r²SCAN on HSE06 geometries run on h-BN (P63/mmc), N on B's site next to a vacancy of B, at the measured lattice, charge 0, spin 1/2, about Cs symmetry, nucleus: B with 3 N at 1.40 to 1.46 Å, 2.84 Å from the atom with the most spin (remark: in a test radical the isotropic part was over 25% off the all-electron value) finished: a_iso(¹¹B) = -11.9 MHz, ¹¹B anisotropic hyperfine constant b (A∥ = a + 2b) = 2.68 MHz
r²SCAN ΔSCF run on ordered Hf0.5Zr0.5O2 (Pc), vacancy-Sr pair (v_O–Sr_Hf), polar orthorhombic phase, Hf and Zr in alternate (001) planes, charge 0, on the O site with 2 Hf at 2.04 to 2.13 Å and 1 Zr at 2.17 Å, atom: O with 2 Zr at 2.09 to 2.21 Å, 1 Hf at 2.12 Å and 1 Sr at 2.51 Å, 2.5 Å from the defect (remark: such values missed their lab check) finished: oxygen 1s core-electron binding energy minus its value at the same site in the defect-free lattice = -0.58 eV, O 1s core-level binding energy shift relative to the average over O sites in the perfect crystal = -0.35 eV, O 1s initial-state CLS vs. the equivalent site in defect-free bulk = -0.56 eV, final-state term of the O 1s CLS (referenced to the equivalent site in the defect-free bulk) = -0.02 eV
HSE06 on r²SCAN geometries run on amorphous indium gallium zinc oxide with an atomic ratio of In:Ga:Zn = 1:2:1, O atom (bonded to 1 In, 2 Ga and 1 Zn at 1.88 to 2.46 Å), melt-quench model no. 5, without defects (remark: such values missed their lab check; a learned potential made the glass) finished: ¹⁷O NMR quadrupolar coupling parameter C_Q = -2.23 MHz
RPBE//rev-vdW-DF2 run on HCOO adsorbed on a (110) molybdenum surface already carrying 2.3 ethylcyclopentadienyl ligands per square nanometer, cell cross-section 1.75 nm^2 (remark: the same calculation in rev-vdW-DF2 missed its lab check on clean surfaces; the clean surface's cell may differ in width) finished: E_ads − E_ads(clean surface), positive if weaker = 0.48 eV
HSE run on monoclinic HfO2 (P21/c), In on Hf's site next to Nb on Hf's site, charge -1, spin 1/2, about C1 symmetry, nucleus: Hf with 7 O at 2.05 to 2.25 Å, 3.3 Å from the atom with the most spin finished: spin density integrated over the atom's Voronoi cell = 0.000 electrons, d contribution to the site's PAW-sphere spin magnetisation = -0.001 electrons
r²SCAN+rVV10 run on a single W adatom on Ta(110) with Au in a quarter of its top layer (remark: this method missed its lab check on metal adatoms; the added element's arrangement is assumed) finished: adsorption energy relative to the free atom (negative = bound) = -6.165 eV
r²SCAN run on Ga atom dissolved interstitially in amorphous Ti38B25N37, initially placed in the largest voids and relaxed, averaged over sites (remark: a learned potential made the glass) finished: q_Bader(Ga) at the energy minimum = 0.43 e, atoms-in-molecules (AIM) volume of Ga at its stable site = 14.4 Å3, magnetic moment of Ga at its equilibrium site = 0 μB, minimum interatomic distance to Ga at its resting site = 2.01 Å
BEEF-vdW on rescaled rev-vdW-DF2 geometries run on single H-for-Si substitution 0.5 Å deep in the Si/Ti-terminated C54-TiSi2(131) slab, axes a < b < c, H sits at the side of the vacancy, whose formation is included (remark: the same calculation in rev-vdW-DF2 missed its lab check on pure metals) finished: substitution energy of H for Si, H from gaseous ½ H2, Si returned to solid Si = 1.34 eV, E_seg (vs. equivalent site 4.6 Å deep, negative when this site is preferred) = -1.02 eV
HISS run on S on Si's site near the interface of pseudomorphic Si0.75Ge0.25 on Si(001), 2.1 Å into the Si0.75Ge0.25 from interface 1, at a site bonded to 4 Si, Fermi level at the VBM of Si0.75Ge0.25, against orthorhombic S8 and Si (remark: one site in one model; not checked against measurements) finished: E_f (q = +2) = 0.55 eV, E_f (q = +1) = 0.93 eV, E_f (q = 0) = 1.99 eV
HSE run on HfO2/SiO2 (IL)/Si(001), Hf atom (bonded to 5 O at 1.91 to 2.51 Å and 1 Si at 3.08 Å; 2.0 Å from the defect's centre; 0.7 Å into the amorphous SiO2 from the SiO2/HfO2 interface nearest the channel's lower face) at an O vacancy (charge 0; 2.6 Å into the amorphous SiO2 from the SiO2/HfO2 interface nearest the channel's lower face) in a stack (remark: one small model of the interface) finished: IAO atomic charge of hafnium in the electronic ground state = 1.50 e
binary-encounter-Bethe (BEB) theory on G0W0 levels//ωB97X-D3(BJ) run on gaseous LaH(NHMe)2, name: hydridobis(methylamido)lanthanum (remark: not checked against measurements) finished: maximum total electron ionization cross section σ_max = 19.2 Å², electron energy at which the ionization cross section peaks = 68 eV
DD-PBE0 run on N on O's site in amorphous In-Ga-Zn oxide (In:Ga:Zn = 2:3:1), at an O site originally bonded to Ga at 1.81 Å, Ga at 1.87 Å, In at 2.25 Å (remark: a learned potential made the glass; not checked against measurements, and a related check on crystals missed; a single hole may be bound too weakly; one site in one model) finished: E_CBM - E(+1/0) = 1.13 eV, E(+1/0) - E_VBM = 2.48 eV
DD-PBE0 on HSE06 geometries run on wurtzite AlN (P6_3mc), N-Sc pair (N_i–Sc_Al), charge state +1, S = 1, approximately Cs symmetry finished: total spin-up minus spin-down population of the Al atoms = 0.12 electrons, total spin-up minus spin-down population of the N atoms = 1.82 electrons, total spin-up minus spin-down population of the Sc atoms = 0.06 electrons
PBE0-D3(BJ)/SMD//B3LYP-D4 with 12 explicit outer waters run on reaction [Hf(OH)4(H2O)2] + C7H5NO4 ⇌ [Hf(C7H3NO4)(OH)2(H2O)2] + 2 H2O in aqueous solution, ligand, in any protonation state: dipicolinate (remark: not checked against measurements, and ωB97M-V/SMD's mean absolute error on binding constants is 2.5 log units) finished: log K_eq at 25 °C = 20.2
CCSD(T)//ωB97X-D3(BJ) run on gas-phase ion-pair formation e⁻ + AlCl3(NMe3) → AlCl2(NMe3)⁺ + Cl⁻ + e⁻ (remark: not checked against measurements) finished: thermochemical threshold E_th(0 K) = 7.67 eV
HSE run on diamond cubic Si, Te-Ge pair (Te_Si–Ge_Si), net magnetization 0 μB (q = +2), 1 μB (q = +1) (remark: such values missed their lab check) finished: reorganisation energy λ for q = +2, starting at the q = +1 equilibrium geometry = 0.03 eV, S_HR in charge state +2, from the geometry of charge state +1 = 0.80, effective vibrational energy ħΩ of the charge +2 state along the +2/+1 configuration coordinate = 33 meV, reorganisation energy λ for q = +1, starting at the q = +2 equilibrium geometry = 0.02 eV, S_HR in charge state +1, from the geometry of charge state +2 = 0.78, effective vibrational energy ħΩ of the charge +1 state along the +2/+1 configuration coordinate = 32 meV
r²SCAN+rVV10//rev-vdW-DF2 run on B-precovered Rh(211) (10.3 B per nm²) with adsorbed RhCl(CO)2, cell cross-section 1.07 nm^2 (remark: the same calculation in rev-vdW-DF2 missed its lab check on clean surfaces; it may split as it lands; an adsorbed state may be short-lived; the slab's lower magnetic state isn't used) finished: E_ads − E_ads(clean surface), positive if weaker = 0.44 eV
r²SCAN with HSE06 band edges run on orthorhombic Ta3N5, substitutional Ir on the Ta site (Ir_Ta), occupying 8f with 6 N neighbours averaging 2.09 Å, Ir at -0.44 eV and Ta at -1.68 eV relative to the elemental phases (remark: not checked against measurements) finished: formation energy E_f of the defect with charge +5 for a Fermi level at the top of the valence band = 2.25 eV, formation energy E_f of the defect with charge +4 for a Fermi level at the top of the valence band = 2.75 eV, formation energy E_f of the defect with charge +3 for a Fermi level at the top of the valence band = 3.44 eV, formation energy E_f of the defect with charge +2 for a Fermi level at the top of the valence band = 4.25 eV, formation energy E_f of the defect with charge +1 for a Fermi level at the top of the valence band = 4.97 eV, formation energy E_f of the defect with charge 0 for a Fermi level at the top of the valence band = 5.90 eV
rev-vdW-DF2//r²SCAN+rVV10 run on CF4 adsorbed on fluorinated bixbyite Y2O3(111), with 3.1 bridging F per nm², coverage 0.52 per nm², intact (remark: not checked against measurements) finished: E_ad (negative values indicate attraction to the surface) = -0.31 eV
LDA run on (Mg, Si)-codoped Al0.75Sc0.25N in the rocksalt structure (2.08% and 2.08% of cation sites, respectively), zero stress, one Al34Sc12SiMgN48 special quasirandom structure (SQS) (remark: not checked against measurements) finished: a-axis lattice constant = 4.138 Å
HSE run on interstitial H near the amorphous Al2O3/β-Ga2O3(-201) interface, 4.3 Å into the β-Ga2O3 from interface 1, bonded to 1 O at charge +1, bonded to 2 Ga at charge -1 (remark: one site in one model) finished: net spin polarization N↑ − N↓ in charge state +1 = 0.00 μB, shortest bond distance from the H atom, to a neighbouring O, charge state +1 = 0.965 Å, IAO partial charge on H (charge state +1) = 0.38 e
HSE06 on r²SCAN geometries run on a-In-Ga-O (cation ratio In:Ga = 2:1), O atom (bonded to 2 In and 1 Ga; 2.71 Å from the defect) at an O vacancy holding one H (charge -1; as H on metal; the missing O was bonded to 4 In; nearest metals In at 2.1 Å, In at 2.2 Å, In at 2.3 Å, In at 2.4 Å and Ga at 2.7 Å) (remark: such values missed their lab check; a learned potential made the glass; it may ionize in a larger cell; metals trap two of the electrons, and in HSE06 such forms are almost never as stable as charge +1) finished: ¹⁷O NMR quadrupolar coupling parameter C_Q = 6.02 MHz
optB88-vdW//rev-vdW-DF2 run on transfer of H from adsorbed Ir(Me-amd)(CO)2 to the surface, giving Ir(CH3NC(CH3)NCH2)(CO)2* and H*, on Ir(111) carrying 7.4 O per nm², 1.61 nm² cell, Me-amd: N,N'-dimethylacetamidinate (remark: the same calculation in rev-vdW-DF2 missed its lab check on clean surfaces' barriers) finished: E_a from the adsorbed reactant = 0.65 eV, E_TS − E(gas-phase reactant) = -1.60 eV, coverage-induced shift of the transition-state energy from its clean-surface value, both relative to the gas phase = 1.24 eV
RPBE on r²SCAN geometries run on cubic ZrC (Fm-3m), Zn impurity, chemical potentials bounded by the elemental phases or spontaneous vacancy formation, competing compounds not considered (remark: the same calculation in r2SCAN missed its lab check) finished: equilibrium activation energy Q for diffusion via C vacancies in the Zr-rich limit, measured from its lowest-energy site = 2.91 eV, activation energy for C-vacancy-mediated diffusion at equilibrium under C-rich conditions, referenced to the most stable site = 3.78 eV